Simulation summary

Au<sub>4</sub>Li<sub>15</sub> (I-43d) by r²SCAN → mean imaginary part of the interband dielectric function from 800 to 2500 nm 40
Ir<sub>6</sub>Rh<sub>5</sub>V (Immm) by r²SCAN → mean imaginary part of the interband dielectric function from 800 to 2500 nm 101
Sn<sub>4</sub>GaTe<sub>5</sub> (Immm) by r2SCAN+rVV10 → mean imaginary part of the interband dielectric function from 800 to 2500 nm 18
Sr2Au3GaGe4 (P-4m2) by r²SCAN → mean imaginary part of the interband dielectric function from 800 to 2500 nm 32
Sn<sub>2</sub>Au<sub>3</sub>Ag<sub>4</sub> (C2/m) by r²SCAN → mean imaginary part of the interband dielectric function from 800 to 2500 nm 49
AgMnZr<sub>2</sub> (P4/mmm) by r²SCAN → mean imaginary part of the interband dielectric function from 800 to 2500 nm 28
Cu<sub>5</sub>Pd<sub>5</sub>Y<sub>2</sub> (Pmmm) by r²SCAN → mean imaginary part of the interband dielectric function from 800 to 2500 nm 46
Zn<sub>3</sub>Ir<sub>2</sub>MgSi<sub>2</sub> (P3m1) by r²SCAN → mean imaginary part of the interband dielectric function from 800 to 2500 nm 9.2
Ti<sub>2</sub>ZrHf<sub>6</sub> (P6/mmm) by r²SCAN → mean imaginary part of the interband dielectric function from 800 to 2500 nm 41
AgPd<sub>2</sub>Ni (P4/mmm) by r²SCAN → mean imaginary part of the interband dielectric function from 800 to 2500 nm 47
Hf2GaGe3 (Amm2) by r²SCAN → mean imaginary part of the interband dielectric function from 800 to 2500 nm 29
MgPd12Al3 (P4/mmm) by r²SCAN → mean imaginary part of the interband dielectric function from 800 to 2500 nm 32
RuHf<sub>3</sub> (Immm) by r²SCAN → mean imaginary part of the interband dielectric function from 800 to 2500 nm 35
Zn<sub>3</sub>Au<sub>2</sub>Pt (P4/mmm) by r²SCAN → mean imaginary part of the interband dielectric function from 800 to 2500 nm 32
SnSr<sub>2</sub>Ge (Amm2) by r²SCAN → mean imaginary part of the interband dielectric function from 800 to 2500 nm 6.5
Sn<sub>2</sub>Pt<sub>2</sub>ScLa (P-3m1) by r²SCAN → mean imaginary part of the interband dielectric function from 800 to 2500 nm 21
Zn<sub>2</sub>Pt<sub>3</sub> (P4/mmm) by r²SCAN → mean imaginary part of the interband dielectric function from 800 to 2500 nm 38
CaYIr (C2/m) by r²SCAN → mean imaginary part of the interband dielectric function from 800 to 2500 nm 23
Zn<sub>2</sub>Ru<sub>2</sub>Y<sub>2</sub>C (C2/m) by r²SCAN → mean imaginary part of the interband dielectric function from 800 to 2500 nm 33
AuPd<sub>3</sub>La<sub>2</sub>Sb<sub>4</sub> (P-4m2) by r²SCAN → mean imaginary part of the interband dielectric function from 800 to 2500 nm 32
Nb6RuIr5 (C2/m) by r²SCAN → mean imaginary part of the interband dielectric function from 800 to 2500 nm 20
Bi<sub>3</sub>Zr<sub>2</sub>Sc<sub>3</sub> (P6<sub>3</sub>/mcm) by r²SCAN → mean imaginary part of the interband dielectric function from 800 to 2500 nm 26
Y3Ir2Cu2Si4 (Immm) by r²SCAN → mean imaginary part of the interband dielectric function from 800 to 2500 nm 22
Ag<sub>2</sub>CaP<sub>2</sub> (I4/mmm) by r²SCAN → mean imaginary part of the interband dielectric function from 800 to 2500 nm 11
Al<sub>4</sub>Co<sub>3</sub> (R-3m) by r²SCAN → mean imaginary part of the interband dielectric function from 800 to 2500 nm 8.9
Ag<sub>2</sub>Hf (I4/mmm) by r²SCAN → mean imaginary part of the interband dielectric function from 800 to 2500 nm 23
HfScGe (P4/nmm) by r²SCAN → mean imaginary part of the interband dielectric function from 800 to 2500 nm 25
BiZnPt<sub>6</sub> (P4/mmm) by r²SCAN → mean imaginary part of the interband dielectric function from 800 to 2500 nm 35
SnSrSb<sub>2</sub> (I4/mcm) by r2SCAN+rVV10 → mean imaginary part of the interband dielectric function from 800 to 2500 nm 6.6
Al<sub>2</sub>MnNb<sub>6</sub> (P-62m) by r²SCAN → mean imaginary part of the interband dielectric function from 800 to 2500 nm 43
RhSc<sub>2</sub>As<sub>2</sub> (P6<sub>3</sub>/mmc) by r²SCAN → mean imaginary part of the interband dielectric function from 800 to 2500 nm 14
Pt<sub>2</sub>CrV (P4/mmm) by r²SCAN → mean imaginary part of the interband dielectric function from 800 to 2500 nm 33